We ran r2SCAN on EuRh₃C (europium rhodium carbide) in Pm3̄m, cubic and found that its largest atomic moment is 6.47 μB, its magnetisation is 0.00 T, its size of the spin polarisation at Fermi level is 0.0 % and its lead of parallel spins over the best other order is -8 meV per magnetic atom. We ran r²SCAN+U on K₂CuMnF₆ (potassium copper manganese fluoride) in I4/mmm, tetragonal and found that its largest atomic moment is 4.09 μB, its magnetisation is 0.34 T and its lead of parallel spins over the best other order is 2 meV per magnetic atom. We ran HSE06 on Gd₄C₂H₂Se in R3̄m, rhombohedral and found that its largest atomic moment is 6.97 μB and its magnetisation is 0.00 T. We ran r2SCAN on Cu2P2O7 in C2/m and found that its largest atomic moment is 0.68 μB, its magnetisation is 0.00 T and its lead of parallel spins over the best other order is -26.6 meV per magnetic atom. When Rb₃Mn₂Br₇ (rubidium manganese bromide) in I4/mmm, tetragonal is calculated with r²SCAN+U, the largest atomic moment is 4.52 μB, the magnetisation is 0.00 T and the lead of parallel spins over the best other order is -27 meV per magnetic atom. When Sr₂GdOsO₆ (strontium gadolinium osmium oxide) in C2/m, monoclinic is calculated with r2SCAN, the largest atomic moment is 6.82 μB, the magnetisation is 0.00 T and the lead of parallel spins over the best other order is -41 meV per magnetic atom. When CsFeS₂ (cesium iron sulfide) in I4̄2d, tetragonal is calculated with PBE, the largest atomic moment is 2.89 μB, the magnetisation is 0.00 T and the lead of parallel spins over the best other order is -511 meV per magnetic atom. We ran r²SCAN+U+rVV10 on NaVF₃ (sodium vanadium fluoride) in R3̄c, rhombohedral and found that its largest atomic moment is 2.25 μB, its magnetisation is 0.00 T and its lead of parallel spins over the best other order is -9 meV per magnetic atom.